formula, symmetry, case, method, remark, result
HfZr2Ag, P4/mmm, -, SevenNet-0 (machine-learned potential), doubtful: it relaxed to a cell whose proportions differ from the given one's by over 8%, bulk modulus 104 GPa
Y3Ag2Si4, C2/m, "neutral Si interstitial (Si_i), 27-atom cell", HSE06, -, density of states within about 0.4 eV of the Fermi level 0.256 states/eV per atom
Nb2MoNi, P4/mmm, -, r2SCAN, -, lattice constant a 3.221 Å; lattice constant c 5.992 Å
Sr2PdAuIn4, Amm2, "(010) surface, 4.6 Å film", r2SCAN+SOC, -, density of states within about 0.2 eV of the Fermi level 0.739 states/eV per atom